Computed values

r2SCAN gives cleavage fracture along a (111) sheet of N_i defects in Ir (Fm-3m, No. 225) (N areal density 3.91 nm⁻², i.e. 1 per 4 in-plane primitive cells, uncharged cell, interlayer spacing 2.22 Å at the cut) (remark: not checked against measurements) a change in the relaxed work of separation per N atom (its segregation energy from the crystal to the new surface, negative if it embrittles) of -2.98 eV, a relative change in the relaxed work of separation (from the pure crystal's) of -37.1 % and a relaxed work of separation (both faces together) of 3.17 J/m².